| Compound | Symmetry | Case | Theory | Remark | Defect formation energy [eV] |
|---|---|---|---|---|---|
| hexagonal O2 Si1 | No. 182 | neutral O vacancy (V_O) (site 1 of 2), in the silicon-rich limit, using a cell of 36 atoms | GGA-PBE | - | 0.84 |
| rhombohedral B1 C1 Mo2 | No. 166 | neutral C self-interstitial (C_i), 28-atom supercell, elemental reference states | r²SCAN | doubtful: it includes the strain energy of another functional's geometry | 2.01 |